Simulation summary

## surface-bound C2H4 on the (100) facet of iridium, A = 1.19 nm²
r²SCAN+rVV10//rev-vdW-DF2 results
average binding energy per adsorbate at 0.8 per nm², with negative meaning bound: -1.92 eV
average binding energy per adsorbate at 1.7 per nm², with negative meaning bound: -1.91 eV
average binding energy per adsorbate at 2.5 per nm², with negative meaning bound: -1.90 eV
average binding energy per adsorbate at 3.4 per nm², with negative meaning bound: -1.89 eV
average binding energy per adsorbate at 4.2 per nm², with negative meaning bound: -1.87 eV
average binding energy per adsorbate at 5.0 per nm², with negative meaning bound: -1.78 eV